We ran DFT-PBEsol on the point defect B_i in B3 AlAs (defect charge of +1) (remark: from a small supercell, whose images affect the defect strongly; rough, as it relaxed to another structure than r2SCAN's; that move may be an artifact of one k-point) and found that its d(B–As) to the closest As atom is 1.91 Å, its d(B–Al) to the closest Al atom is 2.15 Å and its d(B–Al) for the 2nd–4th nearest Al atoms is 2.51 Å.